crystal	system	functional	remark	result
a Ga vacancy near the interface of pseudomorphic Al0.25Ga0.75N on GaN(0001)	3.6 Å into the GaN from interface 1, the Ga face, (0001), of GaN against Al0.25Ga0.75N, at a site bonded to 4 N	r2SCAN	one site in one model; a metastable level in HSE06; a broken-symmetry spin state; the same calculation in HSE06 missed its lab check	ε(+1/0) − E_VBM, GaN 0.06 eV
C on N's site with added H near the interface of SiO2 on the polar faces of GaN	3.9 Å into the GaN from interface 1, the Ga face, (0001), of GaN against SiO2	r2SCAN	one site in one model; one charge is only metastable; the same calculation in HSE06 missed its lab check	ε(+1/0) − E_VBM, GaN -0.22 eV
a Si dangling bond (backed by three N) with As in place of the Si near the interface of Si3N4 on the polar faces of GaN	1.0 Å into the amorphous Si3N4 from interface 2, the N face, (000-1), of GaN against Si3N4	TASK	one site in one model; one charge is only metastable; includes a wider rearrangement of the stack; the same calculation in HSE06 missed its lab check	ε(0/-2) − E_VBM, GaN 3.14 eV; ε(-1/-2) − E_VBM, GaN 3.17 eV
an N vacancy with added 2 H near the interface of Al2O3 on GaN(0001)	0.9 Å into the GaN from interface 2, the N face, (000-1), of GaN against Al2O3	r2SCAN	one site in one model; one charge is only metastable; the passivant doesn't stay bonded at the defect; the defect moves or rebonds away from this site; includes a wider rearrangement of the stack; an unsure charge correction; the same calculation in HSE06 missed its lab check	ε(+4/+3) − E_VBM, GaN -1.48 eV
an O vacancy near the interface of Al2SiO5 on GaN(0001)	2.6 Å into the amorphous Al2SiO5 from interface 1, the Ga face, (0001), of GaN against Al2SiO5, at a site bonded to 2 Si	r2SCAN	one site in one model; a metastable level in HSE06; includes a wider rearrangement of the stack; not converged with the cell's size; a lower structure may be missing; the same calculation in HSE06 missed its lab check	ε(+2/+1) − E_VBM, GaN 1.96 eV